First-principles data

cubic TiFeNiSn [F-43m, No. 216]; DFT (r2SCAN); bare Drude plasma energy 3.25 eV; energy of the lowest plasmon mode 15.54 eV; total solar absorptance of an opaque surface 49 %; VLT (10 nm film) 23 %; average imaginary part of the interband relative permittivity (800–2500 nm) 27
cubic Ba2InTeO6 [Fm-3m, No. 225]; DFT (r2SCAN); bare Drude plasma energy 3.18 eV; energy of the lowest plasmon mode 1.25 eV; threshold photon energy ħω_ib for interband absorption 1.33 eV; optical transparency window width ΔE above the plasmon 0.08 eV; total solar absorptance of an opaque surface 71 %; VLT (10 nm film) 88 %
orthorhombic Ir2CuB [Cmcm, No. 63]; DFT (r2SCAN); bare Drude plasma energy 5.10 eV; smallest eigenvalue of the unscreened plasma frequency tensor 3.84 eV; energy of the lowest plasmon mode 23.75 eV; total solar absorptance of an opaque surface 42 %; VLT (10 nm film) 23 %; spectral extent of optical hyperbolicity 0.00 eV
cubic LaUBe26 [F432, No. 209]; DFT (r2SCAN); bare Drude plasma energy 3.18 eV; energy of the lowest plasmon mode 16.21 eV; total solar absorptance of an opaque surface 45 %; VLT (10 nm film) 29 %; average imaginary part of the interband relative permittivity (800–2500 nm) 30
orthorhombic ScZrCu6 [Pmm2, No. 25]; DFT (r2SCAN); bare Drude plasma energy 4.06 eV; smallest eigenvalue of the unscreened plasma frequency tensor 3.56 eV; energy of the lowest plasmon mode 13.73 eV; total solar absorptance of an opaque surface 41 %; VLT (10 nm film) 31 %; spectral extent of optical hyperbolicity 0.00 eV
cubic NbNiRhIn [F-43m, No. 216]; DFT (r2SCAN); bare Drude plasma energy 2.47 eV; energy of the lowest plasmon mode 14.56 eV; total solar absorptance of an opaque surface 46 %; VLT (10 nm film) 22 %; average imaginary part of the interband relative permittivity (800–2500 nm) 29
ScCuIn2 [Cmcm]; DFT (r2SCAN); bare Drude plasma energy 3.75 eV; smallest eigenvalue of the unscreened plasma frequency tensor 3.32 eV; energy of the lowest plasmon mode 12.52 eV; total solar absorptance of an opaque surface 44 %; VLT (10 nm film) 24 %; spectral extent of optical hyperbolicity 0.00 eV
tetragonal La2Cu3SnGe4 [P-4m2, No. 115]; DFT (r2SCAN); bare Drude plasma energy 3.29 eV; smallest eigenvalue of the unscreened plasma frequency tensor 1.41 eV; energy of the lowest plasmon mode 14.16 eV; quasi-static Q_LSPR (−ε1/ε2) at 633 nm 0.09; total solar absorptance of an opaque surface 39 %; VLT (10 nm film) 20 %
tetragonal Ir2Pt [I4/mmm, No. 139]; DFT (r2SCAN); bare Drude plasma energy 8.19 eV; smallest eigenvalue of the unscreened plasma frequency tensor 7.57 eV; quasi-static Q_LSPR (−ε1/ε2) at 633 nm 0.86; total solar absorptance of an opaque surface 20 %; VLT (10 nm film) 11 %; spectral extent of optical hyperbolicity 0.00 eV
hexagonal SrPd2Al3 [P6/mmm, No. 191]; DFT (r2SCAN); bare Drude plasma energy 4.37 eV; smallest eigenvalue of the unscreened plasma frequency tensor 3.84 eV; energy of the lowest plasmon mode 13.70 eV; quasi-static Q_LSPR (−ε1/ε2) at 633 nm 0.82; total solar absorptance of an opaque surface 32 %; VLT (10 nm film) 38 %
orthorhombic Pd5CuBi2 [Pmma, No. 51]; DFT (r2SCAN); bare Drude plasma energy 3.76 eV; smallest eigenvalue of the unscreened plasma frequency tensor 3.21 eV; quasi-static Q_LSPR (−ε1/ε2) at 633 nm 0.21; total solar absorptance of an opaque surface 38 %; VLT (10 nm film) 23 %; spectral extent of optical hyperbolicity 0.00 eV
TiFeIrSn [F-43m]; DFT (r2SCAN); bare Drude plasma energy 2.95 eV; energy of the lowest plasmon mode 19.83 eV; total solar absorptance of an opaque surface 49 %; VLT (10 nm film) 24 %; average imaginary part of the interband relative permittivity (800–2500 nm) 26